DFT-LDA run on hafnia (P42/nmc), neutral Hf vacancy (V_Hf), 24-atom simulation cell, +2.25% equibiaxial strain parallel to (001) finished: total magnetization of the cell = 3.998 μB, largest single-site spin moment (m_max) = 0.470 μB
rSCAN run on GaAl2F9 (Cmmm), O substituting for F (site 4 of 4), 1 in 18 finished: total magnetization of the cell = 1 μB, largest single-site spin moment (m_max) = 0.744 μB
GGA-PBEsol run on chromium(II,III) fluoride (C2/c), neutral Cr vacancy (V_Cr) (6-fold site), 28-atom supercell finished: total magnetization of the cell = 22 μB, largest single-site spin moment (m_max) = 2.458 μB
RPBE run on Ga2AsP (P-4m2), neutral Ga vacancy (next to 4 P), 32-atom cell (remark: doubtful) finished: total magnetization of the cell = 0.004 μB, largest single-site spin moment (m_max) = 0.000 μB
GGA-PBE run on scandium chromite (R3c), neutral Sc-on-Cr antisite (Sc_Cr), 40-atom supercell finished: total magnetization of the cell = 21 μB, largest single-site spin moment (m_max) = 2.782 μB
optB86b-vdW run on B2Al3P4As (R3m), Ge-on-P substitution (Ge_P) (site 2 of 4), 1 of 16 replaced (remark: doubtful: the moment doesn't fit the electron count, so bands are partly filled on this k-mesh) finished: total magnetization of the cell = 0.555 μB, largest single-site spin moment (m_max) = 0.050 μB
PBE+D3(BJ) run on beta-germanium(IV) nitride, Al-on-Ge substitution (Al_Ge), 1 of 12 replaced (remark: doubtful: the moment doesn't fit the electron count, so bands are partly filled on this k-mesh) finished: total magnetization of the cell = 0.601 μB, largest single-site spin moment (m_max) = 0.255 μB
GGA-PBE run on low cristobalite (silicon dioxide), B-on-Si substitution (B_Si), 1 of 8 replaced finished: total magnetization of the cell = 1 μB, largest single-site spin moment (m_max) = 0.139 μB
GGA-PBEsol run on HfCoSi (Imm2), neutral Co interstitial, under -0.75% of biaxial strain in the (110) plane (on the ordered crystal's own axes), 24-atom cell finished: total magnetization of the cell = 0.006 μB, largest single-site spin moment (m_max) = 0.001 μB
revPBE run on MgZnO2 (R-3m), Ag-on-Zn substitution (Ag_Zn), 1 of 7 replaced finished: total magnetization of the cell = 1 μB, largest single-site spin moment (m_max) = 0.400 μB
vdW-DF run on InGa3Se2S2 (P3m1), As-on-Se substitution (As_Se) (site 1 of 2), 1 of 8 replaced (remark: doubtful: the moment doesn't fit the electron count, so bands are partly filled on this k-mesh) finished: total magnetization of the cell = 0.551 μB, largest single-site spin moment (m_max) = 0.100 μB
r²SCAN run on CsO3Cl (P21/m), Se-on-Cl substitution (Se_Cl), 25% Se substitution finished: total magnetization of the cell = 1 μB, largest single-site spin moment (m_max) = 0.211 μB
GGA-PBEsol run on GeSi3O8 (Cmmm), neutral Si vacancy (site 2 of 2), 24-atom cell (remark: doubtful: the moment doesn't fit the electron count, so bands are partly filled on this k-mesh) finished: total magnetization of the cell = 3.031 μB, largest single-site spin moment (m_max) = 0.494 μB
GGA-PBE run on HfZr3O8 (P-4m2), neutral Hf vacancy, 48-atom cell finished: total magnetization of the cell = 4.001 μB, largest single-site spin moment (m_max) = 0.556 μB
revPBE+D3(BJ) run on zinc germanium nitride (R3m), neutral Ge vacancy (V_Ge), -0.8% biaxial strain in the (0001) plane of the ordered structure, 28-atom supercell (remark: doubtful: the moment doesn't fit the electron count, so bands are partly filled on this k-mesh) finished: total magnetization of the cell = 1.787 μB, largest single-site spin moment (m_max) = 1.080 μB
GGA-PBEsol run on CoNiSi (F-43m), Fe-on-Ni substitution (Fe_Ni), 1 of 8 replaced (remark: doubtful) finished: total magnetization of the cell = 13.02 μB, largest single-site spin moment (m_max) = 1.634 μB
GGA-PBE run on Y2Sc3N5 (C2/m), neutral N vacancy (V_N) (next to 3 Sc and 3 Y), 30-atom supercell (remark: doubtful) finished: total magnetization of the cell = 0.263 μB, largest single-site spin moment (m_max) = 0.030 μB
r²SCAN run on O3-potassium chromium disulfide, Sr-on-K substitution (Sr_K), 14.3% Sr substitution finished: total magnetization of the cell = 22 μB, largest single-site spin moment (m_max) = 3.223 μB
r2SCAN+D3(BJ) run on LuYO2F2 (R3m), Se substituting for F (next to 3 F, 1 Lu, 3 O and 3 Y), 1 in 8 finished: total magnetization of the cell = 1 μB, largest single-site spin moment (m_max) = 0.522 μB
LAK run on B2SbAs (R3m), neutral B vacancy (V_B) (next to 1 As and 3 Sb), 32-atom supercell (remark: doubtful) finished: total magnetization of the cell = 0.259 μB, largest single-site spin moment (m_max) = 0.079 μB
r2SCAN+rVV10 run on RbMnSb (P4/nmm), neutral Sb vacancy (V_Sb), -1.5% biaxial strain in the (001) plane of the ordered structure, 24-atom supercell (remark: doubtful) finished: total magnetization of the cell = 0.333 μB, largest single-site spin moment (m_max) = 4.196 μB
GGA-PBE run on Li6ZnO4 (P42/nmc), neutral H interstitial defect (H_i), 44-atom supercell finished: total magnetization of the cell = 1 μB, largest single-site spin moment (m_max) = 0.150 μB
DFT-LDA run on MgZn7O8 (P3m1), N-on-O substitution (N_O) (site 8 of 8), 12.5% N substitution (remark: doubtful) finished: total magnetization of the cell = 0.273 μB, largest single-site spin moment (m_max) = 0.198 μB
DFT-LDA run on germanium carbide (R3m), neutral Ge vacancy (V_Ge) (site 4 of 5), 30-atom supercell (remark: doubtful: the moment doesn't fit the electron count, so bands are partly filled on this k-mesh) finished: total magnetization of the cell = 1.686 μB, largest single-site spin moment (m_max) = 0.656 μB
r²SCAN run on zinc silicate phase II, neutral H interstitial defect (H_i), 28-atom supercell (remark: doubtful) finished: total magnetization of the cell = 0.002 μB, largest single-site spin moment (m_max) = 0.000 μB
GGA-PBEsol run on In2GaAlO6 (P1), neutral In vacancy (V_In) (6-fold site), 30-atom supercell finished: total magnetization of the cell = 3 μB, largest single-site spin moment (m_max) = 0.537 μB
GGA-PBEsol run on hafnium disulphide, neutral S vacancy (V_S) in a sheet, 36-atom supercell (remark: doubtful) finished: total magnetization of the cell = 0.015 μB
GGA-PBEsol run on Sn2S3Se (Ima2), As substituting for Se, 1 in 4 (remark: doubtful) finished: total magnetization of the cell = 0.332 μB, largest single-site spin moment (m_max) = 0.079 μB
TPSS run on KBe2BO3F2 (R32), H-on-O substitution (H_O), 1 of 12 replaced finished: total magnetization of the cell = 1 μB, largest single-site spin moment (m_max) = 0.210 μB
r2SCAN+rVV10 run on BiSbSeTe2 (Cm), Br-on-Te substitution (Br_Te) (site 1 of 4), 1 of 12 replaced (remark: doubtful) finished: total magnetization of the cell = 0.333 μB, largest single-site spin moment (m_max) = 0.032 μB
revPBE+D3(BJ) run on MgCdF4 (Cmmm), O-on-F substitution (O_F) (4-fold site), doped with 25% oxygen and biaxially strained by +1.5% in the (010) plane (tetragonal {110}) finished: total magnetization of the cell = 1 μB, largest single-site spin moment (m_max) = 0.899 μB
DFT-LDA run on arsenopyrite (iron sulfarsenide), Sn-on-As substitution (Sn_As), 25% Sn substitution (remark: doubtful) finished: total magnetization of the cell = 0.386 μB, largest single-site spin moment (m_max) = 0.145 μB